{"compound": "TiNbAu", "space_group": "P4/nmm", "system": "neutral Au-on-Ti antisite, 24-atom cell", "method": "DFT-r2SCAN", "average DOS within approximately ±0.4 eV of the Fermi level [states/eV per atom]": 0.835}
{"compound": "Cr3Si", "space_group": "Pm-3n", "system": "Hf substituting for Cr, 1 in 24", "method": "r2SCAN-L", "average DOS within approximately ±0.4 eV of the Fermi level [states/eV per atom]": 0.683}